Formula; Functional; Distance to the nearest O atom (at the easiest hop's saddle) [Å]; Height above the clean surface's outermost atom (at the easiest hop's saddle) [Å]; Bader charge (at the easiest hop's saddle) [e]; Magnitude of its Hirshfeld spin moment (at the easiest hop's saddle) [μB]
Zn adatom on clean wz-ZnO(10-10), single-adatom limit; r2SCAN+rVV10; 2.26; 1.25; 0.35; 0.00
single H adatom on a bare TiO2 anatase (101) slab; r2SCAN+rVV10; 1.26; 0.00; 0.62; 0.00